Simulation summary

r²SCAN run on MgCdZn2TeSe3 (Cm, #8), +1.5% shear strain between [010] and [001] finished: lowest q = 0 optical phonon frequency ν_opt (minus sign if imaginary) = 56.35 cm^-1, relative permittivity εr (electronic contribution, averaged over directions) = 6.123, n∞ (orientational average) = 2.474
PET-OMAD-S (machine-learned potential) run on In2GaAlP3Sb (Cm), +2% biaxial strain in the (001) plane, other dimensions held finished: lowest q = 0 optical phonon frequency ν_opt (minus sign if imaginary) = 57.91 cm^-1
optPBE-vdW run on TiWS2Te2 (P-6m2, #187) finished: lowest q = 0 optical phonon frequency ν_opt (minus sign if imaginary) = 25.28 cm^-1
HSE run on Nb3Mo4Cu (I4/mmm, #139) finished: lowest q = 0 optical phonon frequency ν_opt (minus sign if imaginary) = 95.43 cm^-1
r²SCAN run on Al4NPAs2 (P-42m, #111), +2% biaxial strain in the (001) plane, other dimensions held finished: lowest q = 0 optical phonon frequency ν_opt (minus sign if imaginary) = 123.7 cm^-1
GGA-PBEsol run on MnCo2Al (Fm-3m, #225), +1.2% biaxial strain in the (111) plane finished: lowest q = 0 optical phonon frequency ν_opt (minus sign if imaginary) = 233.8 cm^-1
HSE run on YCoNiB2 (I-4m2) finished: lowest q = 0 optical phonon frequency ν_opt (minus sign if imaginary) = 163.4 cm^-1
PET-MAD-S 1.6+D3(BJ) (machine-learned potential) run on ScTaO4 (P21/c, #14) finished: lowest q = 0 optical phonon frequency ν_opt (minus sign if imaginary) = 67.86 cm^-1, κl,avg (300 K) = 8.891 W/m·K, isotropic average of the lattice thermal conductivity tensor at 300 K in the absence of isotopic disorder = 8.894 W/m·K
PET-OMat-S (machine-learned potential) run on VP4 (C2/c, #15) finished: lowest q = 0 optical phonon frequency ν_opt (minus sign if imaginary) = 133.3 cm^-1
r²SCAN run on Mg6TeS4Se (Cm, #8) finished: lowest q = 0 optical phonon frequency ν_opt (minus sign if imaginary) = 68.70 cm^-1, relative permittivity εr (electronic contribution, averaged over directions) = 4.123, n∞ (orientational average) = 2.030
MACE-MPA-0 (machine-learned potential) run on TaGe2 (P6222), +1.5% shear strain between [0001] and [1-100] finished: lowest q = 0 optical phonon frequency ν_opt (minus sign if imaginary) = 103.8 cm^-1
GGA-PBEsol run on Al8P4As3Sb (P3m1, #156), -2.25% uniaxial strain along [11-20] finished: lowest q = 0 optical phonon frequency ν_opt (minus sign if imaginary) = 32.38 cm^-1
PET-OMAD-S (machine-learned potential) run on KInS (Pnma, #62) finished: lowest q = 0 optical phonon frequency ν_opt (minus sign if imaginary) = -116.6 cm^-1
MACE-MPA-0 (machine-learned potential) run on HgCd3S2Se2 (Pmm2, #25) finished: lowest q = 0 optical phonon frequency ν_opt (minus sign if imaginary) = 22.16 cm^-1
r²SCAN run on Cs2PdH4 (P42/mnm) finished: lowest q = 0 optical phonon frequency ν_opt (minus sign if imaginary) = 32.72 cm^-1, relative permittivity εr (electronic contribution, averaged over directions) = 2.787, n∞ (orientational average) = 1.669, birefringence (ne − no) = 0.016
PET-OMat-S+D3(BJ) (machine-learned potential) run on CsAgZnTe2 (I-4m2, #119) finished: lowest q = 0 optical phonon frequency ν_opt (minus sign if imaginary) = -27.50 cm^-1
SevenNet-l3i5 (machine-learned potential) run on Zr3ON (R-3, #148) finished: lowest q = 0 optical phonon frequency ν_opt (minus sign if imaginary) = 115.4 cm^-1
HSE run on SrHfAu2 (P4/mmm) finished: lowest q = 0 optical phonon frequency ν_opt (minus sign if imaginary) = 66.33 cm^-1
r²SCAN run on Al4PAs3 (P-4m2), +2% biaxial strain in the (001) plane finished: lowest q = 0 optical phonon frequency ν_opt (minus sign if imaginary) = 92.44 cm^-1, κl,avg (300 K) = 56.05 W/m·K, κ_lat ⊥ c at 300 K = 62.51 W/m·K, c-axis phonon thermal conductivity κph at T = 300 K = 43.13 W/m·K, isotropic average of the lattice thermal conductivity tensor at 300 K in the absence of isotopic disorder = 56.05 W/m·K
GGA-PBEsol run on TaN (P-62m, #189), at 6 GPa finished: lowest q = 0 optical phonon frequency ν_opt (minus sign if imaginary) = 150.3 cm^-1
GGA-PBEsol run on HgZnSe2 (Cm, #8) finished: lowest q = 0 optical phonon frequency ν_opt (minus sign if imaginary) = 21.94 cm^-1
r²SCAN run on Pt4Pd6LiAg (I4/mmm, #139) finished: lowest q = 0 optical phonon frequency ν_opt (minus sign if imaginary) = 53.31 cm^-1
GGA-PBEsol run on Mg3Cd2ZnTe6 (P3m1, #156) finished: lowest q = 0 optical phonon frequency ν_opt (minus sign if imaginary) = 20.13 cm^-1
GGA-PBEsol run on Ca3Zn5S7Se (P3m1, #156) finished: lowest q = 0 optical phonon frequency ν_opt (minus sign if imaginary) = -33.79 cm^-1, relative permittivity εr (electronic contribution, averaged over directions) = 5.398, n∞ (orientational average) = 2.323